Calculated properties

* Zr₂BeB₃ (space group P6/mmm, #191): r2SCAN bulk modulus 206 GPa
* TiSeI (space group P3m1, #156), double counting: following, kelvin: 600: PBEsol+DMFT at 600 K, paramagnetic paramagnet's gap by DMFT 0.0 eV, mass enhancement by DMFT 1.8, electronic heat capacity coefficient γ by DMFT, per formula unit 31.2 mJ/(mol K²), paramagnet's largest lasting local moment along one axis by DMFT 0.7 μB, largest instantaneous local moment along one axis by DMFT 1.58 μB
* RbEuAs₂O₇ (space group R3m, #160): the free ion's multiplets free f ion's effective moment at 300 K 3.1 μB
* KFe₂As₂ (space group I4/mmm, #139): r2SCAN density 4.61 g/cm³, cohesive energy 3.58 eV/atom
* EuIF (space group R3̄m, #166): r²SCAN+rVV10 density 5.83 g/cm³, energy above competing phases 138 meV/atom, cohesive energy 4.51 eV/atom
* LiFe2As2 (space group P21): r2SCAN volume 18.5 Å³/atom
* Cu₂PdF₆ (space group P2₁, #4): r2SCAN density 5.25 g/cm³, cohesive energy 3.57 eV/atom
* BiMnS₂Cl (space group Pnma, #62): r2SCAN magnetic moment 0.00 μB/atom